Computed values

Crystal & Symmetry & Functional & Formation enthalpy [eV per atom] \\
\hline
IrSr2 & Fm-3m & PET-OMAD-S (machine-learned potential) & -0.02 \\